Calculated properties

HSE run on monoclinic Ag2 Na1 S3 Sb1 (Cc, monoclinic) finished: calculated minimum direct energy gap = 2.22 eV
r2SCANh run on triclinic scandium chromium fluoride (ScCrF5) (P-1, triclinic) finished: calculated E_gap = 3.97 eV